First-principles data

Calculations on BeHg₃S₄ [I4̄2m] with AFQMC on cohesion (against r2SCAN+rVV10) yield an AFQMC correction to E_coh of -0.12 eV atom⁻¹. Calculations on gahnite (Al₂ZnO₄) with AFQMC on cohesion (against r2SCAN) yield an AFQMC correction to E_coh of 0.01 eV atom⁻¹. Calculations on Mg2InSbN4 [Pmn21] with AFQMC on cohesion (against r2SCAN) yield an AFQMC correction to E_coh of 0.05 eV atom⁻¹. Calculations on KCs₂AsBr₆ [Fm3̄m] with AFQMC on cohesion (against r2SCAN) yield an AFQMC correction to E_coh of 0.08 eV atom⁻¹.